Simulation summary

Cu7N16NaP8(123) surface (I-4) / DFT (r2SCAN) (remark: may be polar) / specific surface energy: 1.63 J/m2